Q: What does r²SCAN+rVV10 give for the reaction O-H* + Ir(MeCp)(chd) → O-Ir(chd)* + MeCpH (first ligand exchange; chd = 1,3-cyclohexadiene) on α-cristobalite SiO2(101) terminated by 4.9 non-geminal single silanol groups per nm² (surface supercell of 1.63 nm²) (remark: this method missed its lab check on barriers)?
A: The barrier height referenced to the adsorbed state is 1.57 eV, the ETS − E(separated reactants) is 0.65 eV, the ΔE‡_rev (adsorbed products) is 0.66 eV and the overall activation energy, largest rise from any state to a later one, with desorption included is 2.41 eV.

Q: What does ωB97M-V//r²SCAN+rVV10 give for the reaction N-H* + Si(nPr)Cl3 → N-Si(nPr)Cl2* + HCl (Si(nPr)Cl3 = trichloro(propyl)silane) on amorphous Si3N4 with 4.3 NH2 and 4.3 NH per nm² (1.16 nm² cell) (remark: r2SCAN+rVV10 missed its lab check on barriers; its edge-sharing tetrahedra may be unusually reactive; one patch of a glass that a learned potential made; the slab has a lower form)?
A: The surface reaction barrier starting from the adsorbed state is 0.50 eV and the energy of the transition state with respect to the separated reactants is -0.25 eV.

Task: estimate the optB88-vdW//r²SCAN+rVV10 result for the reaction Cl* + AsH3 → AsH2* + HCl on Si(100)-(2×1):Cl with one Cl per dimer atom (supercell area of 1.18 nm²) (remark: r2SCAN+rVV10 missed its lab check on barriers).
Answer: surface reaction barrier starting from the adsorbed state 1.19 eV and energy of the transition state with respect to the separated reactants 0.99 eV

Task: estimate the r²SCAN+rVV10 result for the ligand transfer O* + SiF4 → O-SiF3* + F*, which hands F to a top Ga atom (originally bonded to 3 O) on bare beta-Ga2O3(010) (cell area 1.37 nm²) (remark: not checked against measurements; a higher saddle may lie on the way; the saddle covers only a later part of the step; the surface is metastable, as it has a lower form).
Answer: E(TS) − E(adsorbed state) 0.16 eV and ETS − E_separated reactants -1.97 eV

Q: What does rev-vdW-DF2//r²SCAN+rVV10 give for the reaction BH3(g) → BH2* + H* (dissociative adsorption; BH2 goes to the Sb atom and H to the Si atom) at the two atoms of one dimer (bare Si and bare Sb) on clean Si(001)-(2×1) (surface supercell of 2.36 nm²) (remark: r2SCAN+rVV10 missed its lab check on barriers; a higher saddle may lie on the way; the adsorbed state is at another site)?
A: The barrier height referenced to the adsorbed state is 1.40 eV.

Task: estimate the optB88-vdW//r²SCAN+rVV10 result for the reaction Ru(EtCp)* + H2 → RuH(EtCp)* + H* (with that H on an atom that held the fragment) on amorphous HfO2 with 6.7 OH per nm², carrying the product of O-H* + Ru(EtCp)2 → O-Ru(EtCp)* + EtCpH (1.19 nm² cell) (remark: not checked against measurements; one patch of a glass that a learned potential made; the adsorbed molecule has a nearly broken bond; the reference surface relaxed to a lower form).
Answer: surface reaction barrier starting from the adsorbed state 0.77 eV

Task: estimate the HSE06-D3(BJ)//r²SCAN+rVV10 with a CCSD(T) cluster correction result for the reaction H* + H* → H2(g) (recombinative desorption) at the two atoms of one dimer (Si-H and Si-H) on Si(001)-(2×1):H with one Ge atom at the nearest non-bonded equivalent top-layer site to the reaction site (surface supercell of 2.36 nm²) (remark: r2SCAN+rVV10 missed its lab check on barriers).
Answer: forward reaction barrier, Ea,fwd 2.88 eV and ΔE‡_rev (adsorbed products) 0.73 eV

Task: estimate the r²SCAN+rVV10 result for the reaction H* + H* → H2(g) (recombinative desorption) with one atom from each of two neighbouring top atoms that aren't dimerised (GeH-H and GeH-H) on hydrogen-passivated germanium (001) 2×1 surface at −3.0% strain parallel to the surface (surface supercell of 2.41 nm²) (remark: this method missed its lab check on barriers; a lower path may exist).
Answer: forward reaction barrier, Ea,fwd 2.13 eV and ΔE‡_rev (adsorbed products) 2.19 eV